## OH-terminated amorphous SiO2 (4.1 OH nm⁻²), reaction Ru(chd)(CO)3 → Ru(chd)(CO)2* + CO (Ru(chd)(CO)3 = tricarbonyl(1,3-cyclohexadiene)ruthenium) at a full inhibitor layer of acetic acid (bound by AcOH + OH* → C2H3O2* + H2O; 3.4 per nm²), less one molecule per cell,, 1.45 nm² of surface per supercell
ωB97M-V//r²SCAN+rVV10 results
remark: not checked against measurements; one patch of a glass that a learned potential made; the slab has a lower form
apparent activation energy relative to the separated reactants: 0.65 eV
E_TS − E_IS, with the adsorbed state as initial state (IS): 1.41 eV
ΔE‡ shift of the TS level by the inhibitor (inhibited − uninhibited, best site on each): 0.06 eV
ΔE, separated reactants → adsorbed products: 0.38 eV
ΔE_rxn (separated reactants → separated products): 0.56 eV